First-principles data

Task: estimate the r2SCAN+rVV10 result for the reaction O-H* + MoO2Cl2 → O-MoO2Cl* + HCl at a full inhibitor layer of CF3COOH (bound by CF3COOH + OH* → C2O2F3* + H2O; 3.4 per nm²) on amorphous SiO2 film surface with an areal OH density of 4.1/nm² (1.45 nm² cell) (remark: one patch of a glass that a learned potential made; the slab has a lower form).
Answer: Bader partial charge on the reacting O atom in the transition-state structure -1.46 e, Bader partial charge on the reacting H atom in the transition-state structure 0.48 e, Bader partial charge on the reacting Mo atom in the transition-state structure 2.57 e and Bader partial charge on the reacting Cl atom in the transition-state structure -0.48 e

Task: estimate the r2SCAN+rVV10 result for the reaction O-H* + HfCl4 → O-HfCl3* + HCl at a full inhibitor layer of iodoethane (bound by EtI → C2H5* + I*; 1.7 per nm²) on amorphous HfO2 with 6.7 OH per nm² (1.19 nm² cell) (remark: one patch of a glass that a learned potential made).
Answer: Bader partial charge on the reacting O atom in the transition-state structure -1.31 e, Bader partial charge on the reacting H atom in the transition-state structure 0.42 e, Bader partial charge on the reacting Hf atom in the transition-state structure 2.47 e and Bader partial charge on the reacting Cl atom in the transition-state structure -0.45 e

Q: What does r2SCAN+rVV10 give for the reaction O-H* + MoO2Cl2 → O-MoO2Cl* + HCl at a full inhibitor layer of ethanol (bound by EtOH + OH* → C2H5O* + H2O; 5.4 per nm²) on amorphous Al2O3 with 7.2 OH per nm² (1.11 nm² cell) (remark: one patch of a glass that a learned potential made; the slab has a lower form)?
A: The Bader partial charge on the reacting O atom in the transition-state structure is -1.45 e, the Bader partial charge on the reacting H atom in the transition-state structure is 0.45 e, the Bader partial charge on the reacting Mo atom in the transition-state structure is 2.59 e and the Bader partial charge on the reacting Cl atom in the transition-state structure is -0.55 e.